Computed values

We ran transition-state theory on rev-vdW-DF2//r2SCAN+rVV10 (no better than guessing on published processes) on the initial uptake of bis(cyclopentadienyl)ruthenium after the inhibitor aniline (100 Pa; a layer with a one-molecule gap in each cell wherever it stays) on bare Ru(0001) versus methylated amorphous SiO2 (a model of SiOCH), with 2.8 Si-CH3 and 1.4 OH per nm² (precursor at 10 Pa) (remark: this method missed its lab check on sticking probabilities; first steps on ideal surfaces, not a film's selectivity; one patch of a glass that a learned potential made; the slab may have a lower form; this approach missed its lab check on selectivity; uptake on Ru(0001) may be too high; uptake on SiOCH is rough) and found that its orders of magnitude by which uptake on Ru(0001) is faster than on SiOCH at 150 °C is 22.7, its orders of magnitude by which uptake on Ru(0001) is faster than on SiOCH at 250 °C is 18.3 and its orders of magnitude by which uptake on Ru(0001) is faster than on SiOCH at 350 °C is 15.5. When the gas-phase DEA channel NiPr + e⁻ → CH₃CHN + CH₃⁻ (parent molecule: isopropylnitrene) is calculated with r2SCAN-D4//ωB97X-D3(BJ) (remark: not checked against measurements), the thermochemical onset at 0 K is 0.87 eV. When monoclinic (P21/c) ZrO2 with Ca on 6.25% of the cation sites and compensating vacancies on 3.12% of the O sites (stress-free, one quasi-random Zr30Ca2O62 cell) is calculated with DFT-LDA (remark: not checked against measurements), the calculated energy band gap (counting any defect levels) is 3.38 eV. We ran RPBE//rev-vdW-DF2 on the elementary step AlClI₃* → AlI₃* + Cl* at the Al/Rh-terminated (110) surface of RhAl (remark: only an estimate, as no saddle converged; further bonds break past the saddle) and found that its activation barrier relative to the adsorbed reactant is 0.94 eV. We ran r2SCAN+rVV10 on the reaction O-H* + HfCl4 → O-HfCl3* + HCl at a full inhibitor layer of trimethoxy(propyl)silane (bound by Si(nPr)(OMe)3 + H* → SiC5H13O2* + CH4O; 2.5 per nm²) on amorphous HfO₂ surface bearing 6.7 OH groups per nm² (1.19 nm² supercell) (remark: not checked against measurements; from a constrained structure, not a true saddle; one patch of a glass that a learned potential made; the true top may be higher) and found that its transition-state energy relative to the separated reactants is 0.47 eV, its energy barrier with respect to the adsorbed state is 1.56 eV and its transition-state energy difference between the inhibited and uninhibited surfaces (inhibited − uninhibited, each at its best site) is 2.11 eV. When the reaction Si-H + HF → Si-F + H2 of one molecule with one Si-H bond in hydrogenated amorphous silicon, with 10% H (modelled as H12Si108) (at one 1.5 Å bond picked as typical, with the attacked Si bonded to H at 1.50, Si at 2.30, Si at 2.30 and Si at 2.36 Å, and the leaving H to 1 Si) is calculated with r2SCAN on r2SCAN+rVV10 geometries (remark: not checked against measurements; a learned potential made the glass; some cells of the glass have a lower form), the encounter complex energy relative to the infinitely separated molecule and glass is -0.27 eV. We ran HSE06 hybrid DFT on a regular O atom near the interface of amorphous Al2O3 on amorphous InGaZnO4 (1.4 Å into the amorphous Al2O3 from interface 2, total charge +1, reaction: among the atoms of O-H, a step that breaks In-O, In-O, In-O, Zn-O, O-Al, O-H, Al-O and Al-O and forms In-O, In-O, In-O, O-Al, O-Al and O-H) (remark: one path at one site in one model; may include a change elsewhere in the stack; the products have a lower arrangement; not checked against measurements) and found that its reaction energy is 0.85 eV. We ran r2SCAN+rVV10//rev-vdW-DF2 on the conversion of adsorbed TaI₅ and adsorbed AlH₃ into adsorbed AlH₃I and adsorbed TaI₄ on Al-terminated Al₃Ta(110) (remark: the same calculation in rev-vdW-DF2 missed its lab check; further bonds break past the saddle) and found that its activation barrier with respect to the separately adsorbed reactants is 0.53 eV. When a substitutional Co dopant in Si (charge-state-specific ground-state geometry) is calculated with HSE06 hybrid DFT, the Ω_rel at q = 0 is -2.6 Å^3, the minimum dE_f/dε over defect orientations for biaxial tensile strain in the (001) plane, charge state 0 is -29 meV/%, the max. slope of formation energy vs. (001) biaxial tensile strain across orientational variants of the defect, charge 0 is 117 meV/%, the lowest slope of formation energy vs. tensile strain among defect orientations, uniaxial stress along [110], charge 0 is -13 meV/% and the highest slope of formation energy vs. tensile strain among defect orientations, uniaxial stress along [110], charge 0 is 55 meV/%. We ran PBEsol ΔSCF on HSE06 geometries on an O atom (bonded to 3 Al at 1.81 to 1.83 Å; 2.4 Å from the defect's centre; 3.9 Å into the amorphous Al2O3 from the interface) at an O vacancy (charge 0; 5.2 Å into the amorphous Al2O3 from the interface) in a stack of a-ZrO₂/a-Al₂O₃ stack (remark: atoms' shifts narrowly missed their lab check; one small model of the interface) and found that its O 1s core-level shift relative to the same atom in the defect-free structure is 0.20 eV, its O 1s chemical shift due to initial-state effects, relative to the same atom in the defect-free system is 0.41 eV and its final-state relaxation contribution to the O 1s BE shift vs. the same atom with no defect is -0.21 eV. When cubic Li₂AuBi [F4̄3m, #216] (DFT-r2SCAN optimised crystal structure) is calculated with PBEsol + Boltzmann transport with a constant relaxation time (remark: the same calculation in r2SCAN missed its lab check on Hall coefficients for a constant mean free path; the lattice has imaginary phonons at 295 K in one or more functionals), the weak-field ordinary Hall coefficient at 295 K is -4.56 ×10⁻¹⁰ m³/C. We ran r2SCAN-D4/SMD//B3LYP-D4 on the aqueous cleavage of the Sn-O bond of Sn(CH3)(OH)2-OSn(OH)2CH3 (a cluster model of a tin-oxo resist) by Cl⁻ (3 additional explicit water molecules, 1 M etchant, pathway in which the metal first binds the incoming group) (remark: this method missed its lab check; in ωB97M-V/SMD it lies below a neighboring minimum, so is no barrier from that side; includes the metal's uptake of water; the metal may hold too few waters; forms with a further bridge, which can be much lower, were left out) and found that its G_rel of the 1st TS (forming Sn–Cl bond, 25 °C, zero at separated reactants) is -4.0 kJ mol⁻¹.